DFT results

In2GaN3 (space group Immm) | PET-OMat-S+D3(BJ) (machine-learned potential) | G_VRH 104.6 GPa | E_VRH 262.8 GPa | Poisson's ratio (Voigt–Reuss–Hill average) 0.256 | polycrystalline longitudinal elastic wave velocity vl 6.294 km/s | vt (polycrystal) 3.606 km/s | Debye temperature ΘD from the average sound velocity 524.8 K
MgO (space group Fm-3m), -3.6% biaxial strain in the (111) plane, other dimensions held | DFT-PBEsol | harmonic average of the effective mass of holes over crystal directions 0.860 mₑ | strain energy 34.08 meV/atom | average in-plane stress (tensile positive) -17.46 GPa
HfSiC2 (space group R3m) | DFT-PBEsol | formation energy 0.0 eV/atom
CaAl2Si2-type Mg2BaAs2 (space group P-3m1, No. 164) | HSE06@PBE | calculated bandgap 1.7 eV
CsCl-type CdAg, -1.2% strain applied along the [111] axis | DFT-PBEsol | mean density of states in a window of roughly ±0.2 eV centred on EF 0.245 states/eV per atom | average Fermi velocity 15.57 10⁵ m/s | Drude plasma energy ħω_p averaged over directions 9.222 eV | unscreened plasma energy in the basal plane 9.187 eV | ħω_p,c 9.291 eV | ρ × λ (directional average) 8.925 10⁻¹⁶ Ω m²
pyrite FeS2 (space group Pa-3) | PET-OMAD-S (machine-learned potential) | bulk modulus B 168 GPa [observed: bulk modulus 147.5 GPa (pyrite)]
wurtzite AlN (space group P63mc), +2.4% uniaxial strain along [1-100], other dimensions held | DFT-PBEsol | mean nearest-neighbour distance 1.907 Å | smallest first-neighbour distance of aluminum 1.907 Å | maximum distance from Al to its first-shell neighbors 1.916 Å
antifluorite K2Se | DFT-PBEsol | Poisson's ratio (Voigt–Reuss–Hill average) 0.288 | polycrystalline longitudinal elastic wave velocity vl 3.513 km/s | vt (polycrystal) 1.918 km/s | Debye temperature ΘD from the average sound velocity 191.8 K
B2 CoAl (space group Pm-3m) | DFT-PBEsol | crystallographic density Dx 6.344 g/cm3 | mean nearest-neighbour distance 2.444 Å | a-axis length 2.823 Å | mean distance d_avg of the 12 nearest atoms from the Co site 2.570 Å [observed: density 6.04 g/cm³ (cubic, theoretical density), a = 2.854 Å (β)]
Os (space group P63/mmc), -1.6% biaxial strain in the (0001) plane | PBEsol+SOC | mean density of states in a window of roughly ±0.2 eV centred on EF 0.594 states/eV per atom | average Fermi velocity 7.843 10⁵ m/s
TaVC2 (space group P-6m2, No. 187) | MACE-MPA-0 (machine-learned potential) | lowest zone-centre optic mode frequency (negative when imaginary) 160.3 cm⁻¹
AgCo2W (space group P4/mmm, No. 123) | DFT-PBEsol | mean density of states in a window of roughly ±0.2 eV centred on EF 1.321 states/eV per atom | average Fermi velocity 2.085 10⁵ m/s | G_VRH 61.51 GPa | E_VRH 170.6 GPa | C11 350.1 GPa | C12 154.1 GPa